| formula | symmetry | method | result |
|---|---|---|---|
| NiFe3Sb2(PO4)6 | R3 | r2SCAN+U | electrons per atom (filled shells, Sb 5p) 1.2; band centre from the valence band top (filled shells, Sb 5p) -5.47 eV; electrons per atom (filled shells, P 3p) 1.0; band centre from the valence band top (filled shells, P 3p) -5.56 eV; electrons per atom (filled shells, O 2p) 5.1; band centre from the valence band top (filled shells, O 2p) -3.49 eV |
| ZnRh<sub>2</sub>Zr<sub>2</sub> | Immm | r²SCAN | electrons per atom (filled shells, Zr 4d) 3.0; band centre from the Fermi level (filled shells, Zr 4d) -2.44 eV; electrons per atom (filled shells, Rh 4d) 8.4; band centre from the Fermi level (filled shells, Rh 4d) -2.99 eV; electrons per atom (filled shells, Zn 3d) 9.9; band centre from the Fermi level (filled shells, Zn 3d) -7.32 eV |
| ThIn<sub>2</sub>HgI<sub>6</sub> | R3 | r2SCAN+rVV10 | electrons per atom (filled shells, Th 5f) 0.6; band centre from the valence band top (filled shells, Th 5f) -1.87 eV; electrons per atom (filled shells, I 5p) 5.2; band centre from the valence band top (filled shells, I 5p) -2.38 eV |
| C<sub>9</sub>H<sub>12</sub>N<sub>6</sub>O<sub>5</sub> | P-1 | r2SCAN+rVV10 | electrons per atom (filled shells, N 2p) 3.5; band centre from the valence band top (filled shells, N 2p) -5.40 eV |
| RbKZnH4 | Cmcm | r²SCAN | electrons per atom (filled shells, H 1s) 1.6; band centre from the valence band top (filled shells, H 1s) -1.54 eV |
| Ta2V3Ru | R-3m | r²SCAN | electrons per atom (filled shells, Ta 5d) 4.0; band centre from the Fermi level (filled shells, Ta 5d) -2.25 eV; electrons per atom (filled shells, V 3d) 3.9; band centre from the Fermi level (filled shells, V 3d) -1.96 eV; electrons per atom (filled shells, Ru 4d) 7.2; band centre from the Fermi level (filled shells, Ru 4d) -3.55 eV |
| InPd<sub>9</sub>La<sub>2</sub> | Cmmm | r²SCAN | electrons per atom (filled shells, La 5d) 1.8; band centre from the Fermi level (filled shells, La 5d) -2.74 eV; electrons per atom (filled shells, La 4f) 0.2; band centre from the Fermi level (filled shells, La 4f) -2.13 eV; electrons per atom (filled shells, Pd 4d) 9.3; band centre from the Fermi level (filled shells, Pd 4d) -2.67 eV |
| Sb<sub>2</sub>Te<sub>2</sub>O<sub>7</sub> | C2/m | r2SCAN+rVV10 | electrons per atom (filled shells, Sb 5s) 1.6; band centre from the valence band top (filled shells, Sb 5s) -6.32 eV; electrons per atom (filled shells, Sb 5p) 1.5; band centre from the valence band top (filled shells, Sb 5p) -3.85 eV; electrons per atom (filled shells, Te 5s) 1.4; band centre from the valence band top (filled shells, Te 5s) -8.66 eV |
| SnCoO<sub>3</sub> | R3c | r2SCAN+U | electrons per atom (filled shells, Co 3d) 7.2; band centre from the valence band top (filled shells, Co 3d) -2.51 eV; electrons per atom (filled shells, Sn 5s) 0.6; band centre from the valence band top (filled shells, Sn 5s) -7.22 eV; electrons per atom (filled shells, Sn 5p) 0.9; band centre from the valence band top (filled shells, Sn 5p) -4.85 eV |
| InZnCa<sub>2</sub> | P4/mmm | r²SCAN | electrons per atom (filled shells, Zn 3d) 10; band centre from the Fermi level (filled shells, Zn 3d) -7.12 eV; electrons per atom (filled shells, In 5s) 1.6; band centre from the Fermi level (filled shells, In 5s) -5.17 eV; electrons per atom (filled shells, In 5p) 3.3; band centre from the Fermi level (filled shells, In 5p) -1.27 eV |
| NpLaRb<sub>2</sub>S<sub>4</sub> | P2/m | r2SCAN+rVV10 | electrons per atom (filled shells, Np 5f) 4.2; band centre from the valence band top (filled shells, Np 5f) -0.50 eV; electrons per atom (filled shells, S 3p) 4.8; band centre from the valence band top (filled shells, S 3p) -2.95 eV |
| C<sub>12</sub>H<sub>18</sub>N<sub>2</sub>O<sub>4</sub> | P2<sub>1</sub> | r2SCAN+rVV10 | electrons per atom (filled shells, N 2p) 3.2; band centre from the valence band top (filled shells, N 2p) -4.82 eV |
| half-Heusler NiLuSb | - | r²SCAN | electrons per atom (filled shells, Sb 5s) 1.4; band centre from the valence band top (filled shells, Sb 5s) -10.28 eV; electrons per atom (filled shells, Sb 5p) 3.7; band centre from the valence band top (filled shells, Sb 5p) -3.62 eV |
| half-Heusler NiZrSb | - | r²SCAN | electrons per atom (filled shells, Sb 5p) 3.7; band centre from the Fermi level (filled shells, Sb 5p) -4.70 eV |
| NaTl(SeO4)2 | C2/m | r²SCAN | electrons per atom (filled shells, Tl 6s) 0.7; band centre from the valence band top (filled shells, Tl 6s) -5.75 eV; electrons per atom (filled shells, Tl 6p) 0.7; band centre from the valence band top (filled shells, Tl 6p) -4.22 eV; electrons per atom (filled shells, Se 4p) 1.4; band centre from the valence band top (filled shells, Se 4p) -5.21 eV |
| NaCmNb4O12 | I4/mmm | r²SCAN | electrons per atom (filled shells, O 2p) 4.9; band centre from the valence band top (filled shells, O 2p) -2.64 eV |
| CuLaOTe | P4/nmm | r²SCAN | electrons per atom (filled shells, La 5d) 1.4; band centre from the valence band top (filled shells, La 5d) -4.33 eV; electrons per atom (filled shells, La 4f) 0.2; band centre from the valence band top (filled shells, La 4f) -3.32 eV; electrons per atom (filled shells, Cu 3d) 9.9; band centre from the valence band top (filled shells, Cu 3d) -2.46 eV |
| In<sub>3</sub>Ca<sub>8</sub> | P-1 | r²SCAN | electrons per atom (filled shells, In 5s) 1.6; band centre from the Fermi level (filled shells, In 5s) -5.36 eV; electrons per atom (filled shells, In 5p) 4.0; band centre from the Fermi level (filled shells, In 5p) -1.25 eV |
| GaNi<sub>2</sub>Ge<sub>3</sub> | C222<sub>1</sub> | r²SCAN | electrons per atom (filled shells, Ni 3d) 8.9; band centre from the Fermi level (filled shells, Ni 3d) -2.65 eV; electrons per atom (filled shells, Ga 4s) 1.2; band centre from the Fermi level (filled shells, Ga 4s) -7.05 eV; electrons per atom (filled shells, Ga 4p) 2.1; band centre from the Fermi level (filled shells, Ga 4p) -4.79 eV |
| SnAl<sub>4</sub>Ag<sub>3</sub>Ca<sub>2</sub> | P-4m2 | r²SCAN | electrons per atom (filled shells, Sn 5p) 3.0; band centre from the Fermi level (filled shells, Sn 5p) -3.55 eV |
| Rb2LaPaS4 | P2/m | r2SCAN+rVV10 | electrons per atom (filled shells, Rb 4p) 6.0; band centre from the Fermi level (filled shells, Rb 4p) -12.66 eV; electrons per atom (filled shells, La 5d) 1.8; electrons per atom (filled shells, La 4f) 0.2; band centre from the Fermi level (filled shells, La 4f) -3.38 eV; electrons per atom (filled shells, Pa 6d) 2.3 |
| Li2Ni3TeO8 | C2/m | r2SCAN+U | electrons per atom (filled shells, O 2p) 5.1; band centre from the valence band top (filled shells, O 2p) -3.63 eV |
| ZnAg | Cmmm | r²SCAN | electrons per atom (filled shells, Ag 4d) 9.9; band centre from the Fermi level (filled shells, Ag 4d) -5.36 eV; electrons per atom (filled shells, Zn 3d) 10; band centre from the Fermi level (filled shells, Zn 3d) -7.82 eV |
| PtAm | Cmcm | r²SCAN | electrons per atom (filled shells, Am 6d) 1.9; band centre from the Fermi level (filled shells, Am 6d) -2.91 eV; electrons per atom (filled shells, Am 5f) 6.6; band centre from the Fermi level (filled shells, Am 5f) -0.49 eV; electrons per atom (filled shells, Pt 5d) 8.9; band centre from the Fermi level (filled shells, Pt 5d) -3.19 eV |